First-principles data

We ran r2SCAN+U on B$_2$Ni$_5$O$_{10}$Zr (space group Pmc2$_1$, no. 26) and found that its a-axis hole effective mass is 1.2 m0.